We ran PBEsol on MgZnSSe (Pmm2) (+1.6% biaxial strain in the (010) plane) and found that its first-shell Se bond distance (max.) is 2.560 Å and its relative change in the (010) interplanar spacing is -1.299 %.